Calculated properties

At the PET-OMAD-S (machine-learned potential) level, Tl₉Sb₂AsS₉ (space group No. 156) ((11-20)-plane biaxial strain: +2%) shows an energy relative to the unstrained cell of 2.352 meV/atom and a mean in-plane stress, positive in tension of 0.682 GPa.
At the PET-OMAD-S (machine-learned potential) level, Zr₃N₂O₃ (space group No. 63) (-0.5% [001] uniaxial strain) shows an energy relative to the unstrained cell of 0.254 meV/atom and a uniaxial stress, positive in tension of -1.196 GPa.
According to PET-MAD-S 1.6 (machine-learned potential), SnSiGe2 (space group P-4m2) (+2% biaxial strain in the (001) plane) has an energy relative to the unstrained cell of 6.207 meV/atom and a mean in-plane stress, positive in tension of 1.925 GPa.
According to DFT-PBE, Sr3NbTi2O9 (space group P4/mmm) (-3% biaxial strain in the (001) plane) has an energy relative to the unstrained cell of 28.68 meV/atom and a mean in-plane stress, positive in tension of -12.71 GPa.